Computed values

wurtzite GaN co-doped with Zn (12.5% of cation sites) and Sn (12.5% of cation sites) (unstressed single-domain crystal, disorder represented by a single Ga36Zn6Sn6N48 quasirandom cell) was studied in r²SCAN+rVV10 (remark: not checked against measurements), where its piezoelectric coefficient e33 equals 0.93 C/m², its piezoelectric coefficient e31 equals -0.49 C/m², its piezoelectric coefficient e15 equals -0.33 C/m² and its clamped-film piezoelectric coefficient e31,f equals -0.75 C/m². Within r²SCAN+rVV10//rev-vdW-DF2, the reaction Ir(CH3CH(CH2)CH3)F5* → Ir(CH3C(CH2)CH3)F5* + H* on Al/Ir-terminated IrAl(110) (remark: the same calculation in rev-vdW-DF2 missed its lab check; a bond is so stretched that an adsorbate may be little more than its pieces) is found to have an activation barrier relative to the adsorbed reactant of 0.72 eV. MeNH2 adsorbed on bare TiN(100) (adsorbed as the whole molecule, 0.86 per square nanometre) was studied in rev-vdW-DF2 (remark: the program warned about an electronic state), where its shortest bond from adsorbate N to surface Ti equals 2.29 Å. Substitutional Pb on the Ga site (Pb_Ga) in hexagonal gallium(III) nitride (charge state +1, free-carrier scattering neglected, defect concentration 1 × 10²⁰ cm⁻³, directionally averaged) was studied in r²SCAN + T-matrix and Boltzmann transport (remark: this method missed its lab check on dopants that give free carriers), where its lattice thermal conductivity at 300 K with defect scattering from the mass difference only equals 105 W/(m K). gaseous Ta(OEt) (name: ethoxotantalum) was studied in CCSD(T)//ωB97X-D3(BJ) (remark: not checked against measurements; spin-contaminated), where its first vertical ionization energy equals 6.63 eV, its electron affinity (vertical) equals 0.26 eV and its electron affinity E(optimized neutral) − E(optimized anion) equals 0.32 eV. A hydroxyl's O at an O vacancy holding two H (charge +2) in amorphous form of Ga2O3 was studied in r2SCAN meta-GGA (remark: such values missed their lab check; a learned potential made the glass), where its mean magnitude of the ¹⁷O quadrupolar coupling constant C_Q over 4 sites equals 5.89 MHz, its smallest absolute ¹⁷O NQCC (C_Q) of 4 oxygen sites equals 4.71 MHz, its largest absolute ¹⁷O quadrupole coupling constant C_Q among 4 sites equals 7.91 MHz and its SD (1σ) of abs(C_Q) for ¹⁷O over 4 sites equals 1.40 MHz. Within B3LYP-D4/C-PCM, the fourth transition state in the aqueous cleavage of the Si-N bond of Si(NH2)3-N(SiH3)2 (a cluster model of silicon nitride) by water (helped by H2PO4⁻) (3 further explicit waters, etchant at 1 mol/L, associative path; at this point: Si-N breaks) is found to have a distance between the central Si and the leaving N of 2.384 Å and a modulus of the imaginary frequency ωi of 134 1/cm. A vacancy–Ga defect pair (Vac_O–Ga_Al) in alpha-aluminum oxide (space group R-3c, No. 167) (charge +2, atom: O with 1 Ga at 1.89 Å and 3 Al at 1.90 to 2.00 Å, 1.9 Å from the defect) was studied in HSE06 ΔSCF on r²SCAN geometries (remark: such values missed their lab check), where its ΔEB(O 1s) relative to the perfect crystal equals 1.14 eV.